First-principles data

Calculations on a (111)-oriented surface of Ba₂PdBi (Fm3̄m, no. 225) with r2SCAN (remark: perhaps lowered by a distortion) yield a surface energy σ of 0.2 J m-2. Calculations on PdAsTe (P213) with PBE yield a net spin moment of 0.0 Bohr magnetons per atom. With r²SCAN+rVV10, we obtain for La₂Pt₂H (Amm2, no. 38) a formation enthalpy of -1.0 eV atom⁻¹. With r2SCAN, we obtain for Ba₃SiO₅ (I4/mcm, no. 140) a formation enthalpy of -3.2 eV atom⁻¹.